Calculated properties

crystal	symmetry	functional	imaginary refractive index k of the film at 365 nm	n$_{film}$(365 nm)
LaRu2Sn2	P4/nmm	r2SCAN, with independent particles	2.03	2.34
Mn$_{6}$Al$_{5}$Si$_{6}$	#25	r2SCAN+rVV10, with independent particles	2.23	4.02
Y$_{3}$Zn$_{2}$Al$_{2}$Ge$_{4}$As	#160	r2SCAN, with independent particles	2.65	3.33
Mo3N2	R-3m	r2SCAN, with independent particles	2.98	3.49
ZrNb$_{3}$O$_{6}$	#148	r2SCAN with the gap of HSE06, with independent particles	1.12	3.57
MgAgAs-type HfNiSn	-	r2SCAN with the gap of HSE06, with independent particles	2.87	4.36
CaPb$_{4}$Se$_{5}$	#87	r2SCAN+rVV10 with the gap of HSE06, with independent particles	3.49	3.96
LiIn$_{3}$AlSnSb$_{3}$	#8	r2SCAN with the gap of HSE06, with independent particles	2.62	3.83
Sc3Ru4Sn	Im-3m	r2SCAN, with independent particles	2.48	3.92
PtRh3O7	P-1	r2SCAN with the gap of HSE06, with independent particles	1.71	2.93
AgSi$_{2}$P$_{3}$	#36	r2SCAN with the gap of HSE06, with independent particles	1.59	4.13
Ta$_{4}$N$_{5}$	#87	r2SCAN, with independent particles	1.59	1.65
PtGaSi	Cmce	r2SCAN, with independent particles	2.44	3.01
Ca$_{4}$Tb$_{2}$Pb$_{2}$CO	#123	r2SCAN, with independent particles	2.32	3.05
Os$_{2}$TiAl	#123	r2SCAN, with independent particles	3.05	3.96
Bi2SnS4	Pnma	r2SCAN with the gap of HSE06, with independent particles	2.09	4.42
RhAsSe	#198	r2SCAN+rVV10 with the gap of HSE06, with independent particles	2.97	3.96
NbGaSi	#43	r2SCAN+D4, with independent particles	1.90	3.55
HfGeTe	#129	r2SCAN, with independent particles	1.77	3.23
Ir$_{3}$Ga$_{4}$Al	#118	r2SCAN, with independent particles	2.46	3.67
Zr$_{4}$TiO$_{5}$	#157	r2SCAN+U with the gap of HSE06, with independent particles	2.76	2.26
Li$_{4}$CuAgSb$_{2}$	#10	r2SCAN+rVV10, with independent particles	2.09	3.10
AgRh2Ir3Sb4Te2Se6	P-1	r2SCAN+rVV10, with independent particles	2.39	3.50
SrSbO$_{3}$	#14	r2SCAN with the gap of HSE06, with independent particles	1.27	2.22
Hf$_{2}$TiRhIr$_{2}$BiSb$_{2}$	#119	r2SCAN with the gap of HSE06, with independent particles	2.61	3.99
Nb$_{3}$VN$_{4}$	#187	r2SCAN, with independent particles	2.25	3.72
skutterudite Co$_{2}$Ge$_{3}$Te$_{3}$	#148	r2SCAN with the gap of HSE06, with independent particles	3.37	3.78
NaLi$_{3}$Ag$_{2}$Sb$_{2}$	#115	r2SCAN with the gap of HSE06, with independent particles	2.24	4.04
ScHf$_{2}$Ir$_{2}$PdBiSb$_{2}$	#44	r2SCAN with the gap of HSE06, with independent particles	2.47	3.87
Bi$_{2}$Co$_{3}$O$_{9}$	#197	r2SCAN with the gap of HSE06, with independent particles	0.69	2.69
Ta2OsIr3Zn2	P42/nnm	r2SCAN, with independent particles	3.29	3.74
MnCoSi$_{4}$	#64	r2SCAN with the gap of HSE06, with independent particles	2.37	3.90